{"compound": "Cd2HgZnTe4", "space_group": "Amm2", "method": "PET-OMAD-S (machine-learned potential)", "volume per atom [Å^3/atom]": 32.7}
{"compound": "In3GaAlAs5", "space_group": "Cm", "method": "DFT-HSE06", "formation energy per atom [eV/atom]": -0.42}
{"compound": "Zn4TaNbN6", "space_group": "Cm", "method": "r2SCAN+D3(BJ)-ATM", "static dielectric constant": 12.8}
{"compound": "BeCu2PbTe4", "space_group": "I-4", "method": "DFT (LDA)", "remark": "doubtful: it includes the strain energy of another functional's geometry", "formation energy per atom [eV/atom]": -0.09}